Calculated properties

According to DFT (r2SCAN), an In atom (bonded to 6 O; 3.54 Å from the defect) at an O vacancy holding one H (charge +1; as H on metal; the missing O was bonded to 2 In and 1 Ga; nearest metals Ga at 1.7 Å, In at 2.4 Å, In at 2.6 Å, In at 3.3 Å and In at 3.6 Å) in amorphous indium gallium zinc oxide with an atomic ratio of In:Ga:Zn = 4:1:1 (remark: such values missed their lab check, which had only other elements; a learned potential made the glass) has a quadrupole coupling C_Q of ¹¹⁵In of 88 MHz and a field-gradient asymmetry η of 0.17. According to HSE06 on r2SCAN geometries, an In atom (bonded to 6 O; 2.68 Å from the defect) at interstitial H (charge -1; as a hydroxyl; nearest metals Ga at 2.3 Å, Zn at 2.6 Å, In at 2.7 Å, Ga at 2.7 Å and Ga at 3.0 Å) in amorphous indium gallium zinc oxide with an atomic ratio of In:Ga:Zn = 3:2:1 (remark: such values missed their lab check, which had only other elements; a learned potential made the glass; it may ionize in a larger cell; metals trap two of the electrons, and in HSE06 such forms are almost never as stable as charge +1) has a quadrupole coupling C_Q of ¹¹⁵In of 167 MHz. At the DFT (r2SCAN) level, an In atom (bonded to 6 O at 2.09 to 2.35 Å) in amorphous InZnO_x (In/Zn = 5/1) (defect-free, quenched sample 7) (remark: such values missed their lab check, which had only other elements; a learned potential made the glass) shows a quadrupole coupling C_Q of ¹¹⁵In of -166 MHz and a field-gradient asymmetry η of 0.37. At the HSE06 on r2SCAN geometries level, an In atom (bonded to 5 O and 1 H; to 6 O without the defect; 1.90 Å from the defect) at an O vacancy with one H 3.8 Å away (charge -1; as H on metal; the missing O was bonded to 3 In and 1 Zn; the metals nearest to the vacant site are Zn at 1.8 Å, In at 1.8 Å, In at 2.2 Å, Zn at 2.9 Å and In at 3.2 Å) in amorphous InZnO_x (In/Zn = 2/1) (remark: such values missed their lab check, which had only other elements; a learned potential made the glass; it may ionize in a larger cell; metals trap two of the electrons, and in HSE06 such forms are almost never as stable as charge +1) shows a quadrupole coupling C_Q of ¹¹⁵In of 130 MHz. According to HSE06 on r2SCAN geometries, an In atom (bonded to 5 O; 3.41 Å from the defect) at an O vacancy holding one H (charge -1; as H on metal; the missing O was bonded to 1 In, 2 Ga and 1 Zn; nearest metals Ga at 1.5 Å, Zn at 1.7 Å, In at 2.4 Å, Ga at 2.5 Å and Ga at 2.9 Å) in InGaZnO$_{4}$ in the amorphous phase (remark: such values missed their lab check, which had only other elements; a learned potential made the glass; it may ionize in a larger cell; metals trap two of the electrons, and in HSE06 such forms are almost never as stable as charge +1) has a quadrupole coupling C_Q of ¹¹⁵In of 287 MHz. According to HSE06 on r2SCAN geometries, an In atom (bonded to 6 O; 2.86 Å from the defect) at interstitial H (charge -1; as a hydroxyl; nearest metals In at 2.3 Å, In at 2.5 Å, Zn at 2.5 Å, Zn at 2.6 Å and Zn at 2.7 Å) in amorphous indium gallium zinc oxide with an atomic ratio of In:Ga:Zn = 2:1:3 (remark: such values missed their lab check, which had only other elements; a learned potential made the glass; metals trap two of the electrons, and in HSE06 such forms are almost never as stable as charge +1) has a quadrupole coupling C_Q of ¹¹⁵In of 142 MHz. According to DFT (r2SCAN), an In atom (neighbours O at 2.04, 2.15, 2.17, 2.31 and 2.34 Å; nearest metal Ga at 3.39 Å; 1.57 Å from the defect) at an O vacancy (charge +2; the missing O was bonded to 2 In and 1 Ga; nearest metals In at 1.6 Å, Ga at 2.6 Å, In at 2.6 Å, Ga at 3.1 Å and Ga at 3.6 Å) in amorphous InGaO_x (In/Ga = 1/2) (remark: such values missed their lab check, which had only other elements; a learned potential made the glass; includes a lasting rearrangement of the glass) has a quadrupole coupling C_Q of ¹¹⁵In of 245 MHz and a field-gradient asymmetry η of 0.11. At the HSE06 on r2SCAN geometries level, an In atom (bonded to 6 O; 3.17 Å from the defect) at interstitial H (charge -1; as a hydroxyl; nearest metals In at 2.6 Å, In at 2.7 Å, In at 2.9 Å, In at 3.2 Å and In at 3.2 Å) in amorphous In2O3 (remark: such values missed their lab check, which had only other elements; a learned potential made the glass; metals trap two of the electrons, and in HSE06 such forms are almost never as stable as charge +1; includes a lasting rearrangement of the glass) shows a quadrupole coupling C_Q of ¹¹⁵In of -143 MHz. According to LAK on r2SCAN geometries, an In atom (bonded to 6 O; 3.94 Å from the defect) at an O vacancy with one H 2.7 Å away (charge -1; as H on metal; the missing O was bonded to 4 In; the metals nearest to the vacant site are In at 1.9 Å, In at 2.3 Å, In at 2.6 Å, In at 2.7 Å and In at 2.8 Å) in amorphous indium gallium zinc oxide with an atomic ratio of In:Ga:Zn = 3:1:1 (remark: such values missed their lab check, which had only other elements; a learned potential made the glass; it may ionize in a larger cell; metals trap two of the electrons, and in HSE06 such forms are almost never as stable as charge +1) has a quadrupole coupling C_Q of ¹¹⁵In of -187 MHz. At the LAK on r2SCAN geometries level, an In atom (bonded to 6 O; 3.97 Å from the defect) at an O vacancy (charge 0; the missing O was bonded to 3 Ga; nearest metals Ga at 1.2 Å, Ga at 1.7 Å, Ga at 3.0 Å, Zn at 3.1 Å and Ga at 3.5 Å) in amorphous In-Ga-Zn oxide (In:Ga:Zn = 1:4:1) (remark: such values missed their lab check, which had only other elements; a learned potential made the glass) shows a quadrupole coupling C_Q of ¹¹⁵In of -162 MHz. At the DFT (r2SCAN) level, an In atom (bonded to 5 O; 2.86 Å from the defect) at interstitial H (charge -1; as H on metal; nearest metals In at 1.8 Å, Zn at 2.7 Å, In at 2.9 Å, In at 3.3 Å and Ga at 3.3 Å) in amorphous indium gallium zinc oxide with an atomic ratio of In:Ga:Zn = 10:1:1 (remark: such values missed their lab check, which had only other elements; a learned potential made the glass; the structure isn't a minimum in HSE06; usually not the lowest form at this charge) shows a quadrupole coupling C_Q of ¹¹⁵In of -188 MHz and a field-gradient asymmetry η of 0.82. At the HSE06 on r2SCAN geometries level, an In atom (bonded to 6 O at 2.10 to 2.30 Å) in amorphous In-Zn oxide (In:Zn = 1:3) (defect-free, quenched sample 5) (remark: such values missed their lab check, which had only other elements; a learned potential made the glass) shows a quadrupole coupling C_Q of ¹¹⁵In of 159 MHz.